First-principles data

vdW-DF2 gives AsCa2Cl [P4/mmm] a theoretical bandgap of 0.19 eV.
r²SCAN predicts that AgF6Sn [P-1] (biaxially strained by +1.5% in the (001) plane) (remark: without LO-TO splitting) has a highest-frequency Γ mode without LO–TO splitting of 598 cm^-1.
PBEsol+SOC gives α-AuF6O2 (external pressure of 4 GPa) a largest atomic spin magnetic moment of 0.421 μ_B and a magnitude of the largest atomic orbital magnetic moment of 0.002 μ_B.
PBEsol predicts that Na2LiO3 [Cm] has a theoretical bandgap of 1.69 eV.
PBEsol gives O4SiTi [F-43m] (biaxially strained by -1.5% in the (001) plane) a strain energy E_s of 2.627 meV per atom and a direction-averaged in-plane stress σ_ip (positive for tension) of -1.293 GPa.
GAM predicts that AlO3Y [P3m1] (biaxially strained by -3% in the (0001) plane) has a theoretical minimum direct band gap of 3.237 eV.
r²SCAN predicts that In2Se [P-3m1] (biaxially strained by -1% in the (11-20) plane) has a length of lattice vector a of 4.111 Å, a c lattice constant of 5.497 Å, a ρ of 6.316 g cm⁻³, a mean nearest-neighbor separation of 2.917 Å, a d_min(In–first shell) of 2.917 Å and a first-shell In bond distance (max.) of 3.155 Å. Experiment gives unstrained In2Se (phase not stated) a density of 6.17 g/cm³.
HSE06 gives NaS [P-6m2] a theoretical minimum direct band gap of 2.591 eV.
r²SCAN predicts that Al5As3P2 [I-4m2] has a frequency of the lowest Γ-point optical mode (negative values denote imaginary frequencies) of 82.01 cm^-1, an average high-frequency dielectric constant of 7.845 and a long-wavelength index of refraction (isotropic average) of 2.801.
PBEsol predicts that CN2Zr3 [Cm] (at the lattice parameters of Nb3CN2) has a D(E) averaged from about 0.2 eV below to about 0.2 eV above E_F of 0.483 states/eV per atom, a direction-averaged ω_p of 4.006 eV and an orientationally averaged ρλ figure of merit of 12.21 10⁻¹⁶ Ω m².
PBEsol gives As2PbZn [R3m] (remark: without LO-TO splitting) a highest-frequency Γ mode without LO–TO splitting of 225 cm^-1.
LDA predicts that FMnS [P3m1] (remark: not the ground state) has a magnetic moment per atom of 1.33 μB per atom.
r²SCAN predicts that LiNaS4V2 [P-3m1] has a frequency of the lowest Γ-point optical mode (negative values denote imaginary frequencies) of 68.23 cm^-1.
HSE06 predicts that HgP2 [P63/mmc] (remark: doubtful: it relaxed to a cell whose proportions differ from the given one's by over 8%) has a ΔE_f of 0.02 eV atom⁻¹.
MACE-MPA-0 (machine-learned potential) predicts that Co7Mn [P4/mmm] has an atomic volume of 11.1 A^3/atom.
HSE06 predicts that GaLi2Se4Tl [I-4] has a theoretical minimum direct band gap of 2.163 eV.